Simulation summary

Al4PN3 [Pm-3m]; LDA; incompressibility: 193 GPa
Ag₂ScAlO₄ [P6̄m2], superlattice with a 2 + 2 repeat; PET-OMat-S+D3(BJ) (machine-learned potential); incompressibility: 138 GPa
Co2Al2Ge [P-3m1]; HISS; incompressibility: 183 GPa
MnSTe [F-43m]; PET-OMat-S (machine-learned potential); incompressibility: 53 GPa
InGaBAs₃ [Cm]; PBEsol; incompressibility: 77 GPa
TaNbCo₄B₄ [Cmmm]; PBEsol; incompressibility: 311 GPa
Hg₄SSe₂Te [R3m]; Stillinger-Weber (force field); incompressibility: 51 GPa
Pb₄AsI₅ [C2/m]; PET-OMat-S (machine-learned potential); incompressibility: 12 GPa
Mg₂CdNi₃Zn₂ [Immm]; HSE06; incompressibility: 98 GPa
ScSbO₄ [C2/m]; SevenNet-l3i5 (machine-learned potential); incompressibility: 136 GPa
Rb₄SeTe [R3̄m]; LDA; incompressibility: 18 GPa
Ba2CoZnO2Se2 [P3m1]; PBEsol (remark: not the ground state); incompressibility: 59 GPa
HfNb₂C₂ [Immm]; PET-MAD-S 1.6 (machine-learned potential); incompressibility: 187 GPa
ZrPbO₄ [I4̄m2]; SevenNet-l3i5 (machine-learned potential); incompressibility: 138 GPa
LiSr2NTe [P4/mmm]; SevenNet-l3i5 (machine-learned potential); incompressibility: 47 GPa
Sn2Ge3Si3 [Amm2]; PBEsol; incompressibility: 66 GPa
TiRu2PtAl2 [Cmmm]; PET-OMAD-S (machine-learned potential); incompressibility: 204 GPa
TaPd₂ [I4/mmm]; MACE-MPA-0 (machine-learned potential); incompressibility: 216 GPa
Zn4SeS2Te [Cm]; PET-MAD-S 1.6 (machine-learned potential); incompressibility: 62 GPa
Hf₂Nb₂CN₂ [Imm2]; PBEsol; incompressibility: 253 GPa
Rb₂AsPS₄ [P1]; PBEsol; incompressibility: 12 GPa
Ba₃BeN₂O [P4/mmm]; HSE06; incompressibility: 68 GPa
Hf₂TiSi₆ [C222]; PBEsol; incompressibility: 149 GPa
Sr₂RuN₂ [I4/mmm]; MACE-MPA-0 (machine-learned potential); incompressibility: 62 GPa
I₄Br₃F [Imm2]; rVV10; incompressibility: 14 GPa
BaLaPd2Ga2 [P-3m1]; PBEsol; incompressibility: 61 GPa
Ge₇C [Pm]; LDA; incompressibility: 87 GPa
ScRuNiIn [F-43m]; GAM; incompressibility: 123 GPa
Li₂Mg₂AlGaO₆ [C2]; PBEsol; incompressibility: 151 GPa
Cr₄AlInB₄ [C2/m]; PBEsol; incompressibility: 220 GPa
HfNiAs [P6₃/mmc]; PET-OMat-S (machine-learned potential); incompressibility: 160 GPa
MgRuGa [Pmmm]; optB88-vdW; incompressibility: 101 GPa